SG4 gives Sr3CaS3O [P4/mmm] a mean electron mass of 0.41 electron masses. AK13 predicts that BeCd$_2$Hg$_2$Se$_5$ [I-4m2, No. 119] has a mean electron mass of 0.17 electron masses. TASK gives ordered Mg$_{0.5}$Hg$_{0.5}$O [R-3m, No. 166] (remark: doubtful) a mean electron mass of 0.57 electron masses. r2SCAN+D3(BJ) gives Rb$_2$Na$_4$Ag$_2$SO$_3$ [Pm, No. 6] a mean electron mass of 0.70 electron masses. SOGGA11 gives Rb2CaCd2Te4 [C2/m] a mean electron mass of 0.32 electron masses. DFT (r2SCAN) gives KBiSSe [R3m, No. 160] a mean electron mass of 0.23 electron masses. r2SCAN+D3(BJ)-ATM gives MgCd$_3$Se$_3$S [R3m, No. 160] a mean electron mass of 0.15 electron masses. r2SCAN+rVV10+SOC predicts that Li$_2$SnI$_6$ [R-3, No. 148] has a mean electron mass of 1.30 electron masses. r2SCAN+D3(BJ) gives H$_2$AlBr$_5$ [P1, No. 1] a mean electron mass of 0.43 electron masses. DFT (PBEsol) predicts that CsGaSbH [P3m1, No. 156] has a mean electron mass of 0.06 electron masses. DFT-LDA gives NaAlSbH [P6$_3$mc, No. 186] a mean electron mass of 0.27 electron masses. AM05 gives BaSO4 [I41/amd] a mean electron mass of 0.54 electron masses. DFT (PBEsol) predicts that Rb$_2$GeCl$_2$Br$_4$ [C2/m, No. 12] has a mean electron mass of 0.38 electron masses. DFT (r2SCAN) predicts that ordered Sn$_{0.75}$Ge$_{0.25}$S$_2$ [C2, No. 5] has a mean electron mass of 0.40 electron masses. WC predicts that TlSbF$_4$ [C2, No. 5] (remark: doubtful: it relaxed to a cell whose proportions differ from the given one's by over 8%) has a mean electron mass of 0.85 electron masses. DFT (PBEsol) gives BeMg$_4$S$_4$Te [R3m, No. 160] a mean electron mass of 0.25 electron masses. r2SCAN+D4 predicts that Ag$_3$SbS$_2$Te$_2$ [C2, No. 5] (remark: doubtful: the gap is so narrow that the bands may be inverted) has a mean electron mass of 0.08 electron masses. DFT (r2SCAN) predicts that LiTiPtIn [F-43m, No. 216] (remark: doubtful: two programs disagree under PBEsol) has a mean electron mass of 3.12 electron masses. DFT (r2SCAN) predicts that K$_3$RbTl$_4$S$_4$ [P3m1, No. 156] has a mean electron mass of 0.31 electron masses. SCAN predicts that CsLiPtF6 [P312] (remark: doubtful) has a mean electron mass of 4.80 electron masses. LAK gives Be$_2$GeSiAs$_4$ [I-4, No. 82] a mean electron mass of 0.32 electron masses. TPSS gives HfZrTaNb$_5$S$_{12}$ [P1, No. 1] a mean electron mass of 0.52 electron masses. SOGGA predicts that CdMg$_2$STe$_2$ [C222, No. 21] has a mean electron mass of 0.12 electron masses. DFT (r2SCAN) gives Cs2MgC2O6 [R-3m] (remark: doubtful: it relaxed to a cell whose proportions differ from the given one's by over 8%) a mean electron mass of 0.89 electron masses.